[PBEsol] Zr₂Al₂Si₂C₅ [#166], Ga(Al) center, Ga doping level: 25%: electronic DOS in a window of about ±0.4 eV centered on the Fermi energy = 0.141 states/eV per atom
[PBEsol] PtAl5 [I4/mcm], Ir substituting for Pt, 1 in 4 (remark: doubtful): electronic DOS in a window of about ±0.4 eV centered on the Fermi energy = 0.282 states/eV per atom
[SCAN+rVV10] CaMgCu [#57]: electronic DOS in a window of about ±0.4 eV centered on the Fermi energy = 0.484 states/eV per atom
[AM05] TiCrN₂ [#164], Sn(Cr) center (site 1 of 2), substitution level 1/12 (remark: not the ground state): electronic DOS in a window of about ±0.4 eV centered on the Fermi energy = 0.573 states/eV per atom, spin polarisation near the Fermi level = 35.35 %, total magnetic moment per cell = 27.68 μB, largest on-site spin moment = 2.621 μB
[r²SCAN] Ir₃Rh₃Al₈ [#6]: electronic DOS in a window of about ±0.4 eV centered on the Fermi energy = 0.386 states/eV per atom, enthalpy of mixing ΔH_mix from the R3̄m end members Ir₃Al₄ and Rh₃Al₄ = 14.17 meV/atom
[rev-vdW-DF2] MgTiPtPd [#216], neutral V(Pt) center, 32-atom supercell: electronic DOS in a window of about ±0.4 eV centered on the Fermi energy = 0.784 states/eV per atom
[PBEsol] zeta′-Au₅Sn, vanadium-for-Au substitution (next to 9 Au and 3 Sn), substitution level 1/20: electronic DOS in a window of about ±0.4 eV centered on the Fermi energy = 0.398 states/eV per atom, spin polarisation near the Fermi level = 17.28 %, total magnetic moment per cell = 2.825 μB, largest on-site spin moment = 2.394 μB
[rSCAN] Ti6Rh7Al16 [Fm-3m], Nb substituting for Ti, 1 in 6: electronic DOS in a window of about ±0.4 eV centered on the Fermi energy = 0.431 states/eV per atom
[BEEF-vdW] Ca₂PdRh₃Ge₂P₂ [#5]: electronic DOS in a window of about ±0.4 eV centered on the Fermi energy = 0.569 states/eV per atom, enthalpy of mixing ΔH_mix from the I4mm end members CaRh₂GeP and CaPd₂GeP = 18.63 meV/atom
[PBEsol] Ca₂Zn₂Bi₃ [#2], In(Bi) center (next to 1 Bi, 6 Ca and 1 Zn), substitution level 1/12: electronic DOS in a window of about ±0.4 eV centered on the Fermi energy = 0.221 states/eV per atom
[HSE06] YCo₂P₂ [#164], neutral V(P) center, 30-atom supercell: electronic DOS in a window of about ±0.4 eV centered on the Fermi energy = 0.471 states/eV per atom
[r²SCAN] FeCo₅Ni₁₂ [#65]: electronic DOS in a window of about ±0.4 eV centered on the Fermi energy = 0.873 states/eV per atom, spin polarisation near the Fermi level = -69.70 %, largest on-site spin moment = 3.069 μB
[r²SCAN] Hf2Zr2C3 [P-1], neutral Zr-on-Hf antisite, 28-atom cell: electronic DOS in a window of about ±0.4 eV centered on the Fermi energy = 0.317 states/eV per atom
[r²SCAN+rVV10] BaCaNi4Ge2 [P-6m2], Cu substituting for Ni (6-fold site), 1 in 16: electronic DOS in a window of about ±0.4 eV centered on the Fermi energy = 0.584 states/eV per atom
[PBEsol] platinum (Pt) [#225]: electronic DOS in a window of about ±0.4 eV centered on the Fermi energy = 1.508 states/eV per atom
[mBEEF] WRuB4 [P-6m2]: electronic DOS in a window of about ±0.4 eV centered on the Fermi energy = 0.295 states/eV per atom
[r²SCAN] Ta₂NbW₄ [#8], neutral V(W) center (site 3 of 4), 28-atom supercell: electronic DOS in a window of about ±0.4 eV centered on the Fermi energy = 0.721 states/eV per atom
[LDA] Ta₂MoN₃ [#189], neutral V(N) center, 36-atom supercell: electronic DOS in a window of about ±0.4 eV centered on the Fermi energy = 0.461 states/eV per atom
[PBEsol] TaNbC2 [P-1], neutral H interstitial, 32-atom cell: electronic DOS in a window of about ±0.4 eV centered on the Fermi energy = 0.315 states/eV per atom
[r²SCAN] Ni₉GeSb₂ [#123], Pt(Ni) center (site 4 of 4), Pt doping level: 11.1%: electronic DOS in a window of about ±0.4 eV centered on the Fermi energy = 0.677 states/eV per atom
[LAK] LaNiSb2 [P4/nmm]: electronic DOS in a window of about ±0.4 eV centered on the Fermi energy = 0.566 states/eV per atom
[BLYP] VWIr₂ [#74]: electronic DOS in a window of about ±0.4 eV centered on the Fermi energy = 0.716 states/eV per atom
[HSE06] Mg₆RhAg [#12], Au(Mg) center (13-fold site), substitution level 1/24: electronic DOS in a window of about ±0.4 eV centered on the Fermi energy = 0.292 states/eV per atom
[LDA] Rh₃Sn [#194], neutral Rh(Sn) center, 24-atom supercell: electronic DOS in a window of about ±0.4 eV centered on the Fermi energy = 1.073 states/eV per atom
[PBEsol] CaHf₂Ni₉ [#166]: electronic DOS in a window of about ±0.4 eV centered on the Fermi energy = 1.069 states/eV per atom, spin polarisation near the Fermi level = -5.35 %, largest on-site spin moment = 0.082 μB
[PBEsol] Ca₂Mg₅As₃N₂ [#139], neutral V(Ca) center, 24-atom supercell: electronic DOS in a window of about ±0.4 eV centered on the Fermi energy = 0.581 states/eV per atom
[mBEEF] Ru₆CoAg [#123], Zn(Ag) center, substitution level 1/4: electronic DOS in a window of about ±0.4 eV centered on the Fermi energy = 1.184 states/eV per atom
[PBEsol] Ti₅CuSb₂ [#140], Hf(Ti) center (6-fold site), Hf doping level: 5%: electronic DOS in a window of about ±0.4 eV centered on the Fermi energy = 1.167 states/eV per atom
[HSE06+D3(BJ)] TaW₂MoS₈ [#1]: electronic DOS in a window of about ±0.4 eV centered on the Fermi energy = 0.181 states/eV per atom
[HSE12] Co4Ag5Cu3 [P3m1], Fe substituting for Co (next to 9 Co and 3 Cu), 25% Fe: electronic DOS in a window of about ±0.4 eV centered on the Fermi energy = 0.294 states/eV per atom, spin polarisation near the Fermi level = -26.18 %, total magnetic moment per cell = 9.622 μB, largest on-site spin moment = 3.471 μB
[r²SCAN] ZrNb₂Ti₃Ge₂Si [#38]: electronic DOS in a window of about ±0.4 eV centered on the Fermi energy = 0.496 states/eV per atom, enthalpy of mixing ΔH_mix from the P6̄2m end members Zr₃Ti₃Ge₂Si and Nb₃Ti₃Ge₂Si = -12.12 meV/atom
[HSE06] YInAl2 [P4/mmm]: electronic DOS in a window of about ±0.4 eV centered on the Fermi energy = 0.316 states/eV per atom